Computed values

Calculations on interstitial Ag in monoclinic HfO2 [P21/c] (charge +2, spin 1/2, about Ci symmetry, nucleus: Hf with 7 O at 2.03 to 2.25 Å and 1 Ag at 2.59 Å, 2.59 Å from the atom with the most spin, mean of 2 alike) with DD-PBE0 on HSE06 geometries (remark: hardly checked against measurements for such a metal; the isotropic part lacks core polarization) yield an isotropic ¹⁷⁷Hf hyperfine coupling a of -9.04 MHz and an axial ¹⁷⁷Hf hyperfine coupling b (A∥ = a + 2b) of -0.58 MHz.
Calculations on La on Hf's site next to Ti on Hf's site in HfZrO4 [Pc] (polar orthorhombic phase, Hf and Zr in alternate (001) planes, charge 0, spin 1/2, about C1 symmetry, nucleus: Hf with 7 O at 2.09 to 2.19 Å, 2.13 Å from the atom with the most spin) with PBEsol on HSE06 geometries (remark: hardly checked against measurements for such a metal; a lower, rearranged state exists; the isotropic part lacks core polarization) yield an isotropic ¹⁷⁷Hf hyperfine coupling a of -14.4 MHz and an axial ¹⁷⁷Hf hyperfine coupling b (A∥ = a + 2b) of -0.35 MHz.